Calculated properties

hybrid DFT (HSE06) gives the vacancy–nitrogen complex (V_Zn–N_O) in ZnO (charge +1, spin 1, about C1 symmetry, nucleus: Zn with 3 O at 1.92 to 1.95 Å and 1 N at 2.14 Å, 2.14 Å from the atom with the most spin) (remark: the isotropic part lacks core polarization) an isotropic hyperfine coupling constant of ⁶⁷Zn of 17.6 MHz and an axial component (A∥ − A_iso)/2 of the ⁶⁷Zn hyperfine tensor of 3.08 MHz.